Computed values

Q: What does HSE06 ΔSCF on r2SCAN+rVV10 geometries give for a surface Hf atom (bonded to 6 O, and to O of the adsorbate; 1.9 Å below the adsorbate-free surface's top heavy atom; one of 2 alike) beside intact adsorbed 2,2,6,6-tetramethyl-3,5-heptanedione (enol) on hydroxylated monoclinic HfO2(-111), with 2.3 terminal OH and 2.3 bridging OH per nm² (coverage 0.57 per nm²) (remark: its lab check passed, but had no case like this; at best metastable, as a reacted form is lower; less sure for a transition metal in a compound)?
A: The core-level Hf 4f7/2 binding-energy shift (relative to the substrate's own line) is 0.16 eV.

Q: What does r2SCAN with semicore states give for an O atom (bonded to 1 In and 2 Ga at 1.81 to 2.11 Å) in amorphous InGaO_x (In/Ga = 1/5) (defect-free, melt-quenched sample 3) (remark: such values missed their lab check; a learned potential made the glass)?
A: The quadrupole coupling C_Q of ¹⁷O is 5.03 MHz.